Computed values

Ga₂NP [Cm] by LDA → density of electronic states g(E) within roughly 0.4 eV on either side of the Fermi level 0.029 states/eV per atom
chromium(II) sulfide [P6₃/mmc], in the CrSe lattice by r²SCAN (remark: doubtful) → mean Fermi velocity ⟨vF⟩ 2.825 10⁵ m/s
PbRhF₆ [R3̄m] by PBEsol+SOC → total magnetic moment per atom 0.12 μ_B/atom
La3YIn4 [P4/mmm] by MACE-MPA-0 (machine-learned potential) → minimum optical phonon frequency ω_min at the Γ point (imaginary modes negative) 42.14 cm-1
Sr₂UNiO₆ [Fm3̄m] by HSE (remark: doubtful) → harmonic mean of the directional hole effective masses 1.270 m0
Cd₆MgZnS₆Se₂ [Fmm2] by r²SCAN → V/N 25.1 Å³ per atom
CrNi₃ [Pmmm] by MACE-MPA-0 (machine-learned potential) (remark: without LO-TO splitting) → highest optical phonon frequency at Γ 249 cm-1
Sr₂Cu₂O₅ [Pbam], uniaxially strained by -3% along [001], zero transverse strain by r²SCAN → mean NN distance 2.006 Å, shortest O–X distance (X in the first shell) 1.838 Å, longest O bond length in the first coordination shell 2.089 Å
Mo₂Co₃Ag₂ [R3m] by MACE-MPA-0 (machine-learned potential) → minimum optical phonon frequency ω_min at the Γ point (imaginary modes negative) 40.19 cm-1
LaOs4As12 [Im-3] by optB88-vdW → density of electronic states g(E) within roughly 0.4 eV on either side of the Fermi level 0.592 states/eV per atom
ZnCd₅Se₃Te₃ [Pm] by GGA-PBEsol → enthalpy of formation -0.45 eV per atom
MgFePd₆ [Cmcm] by GGA-PBEsol → enthalpy of formation -0.26 eV per atom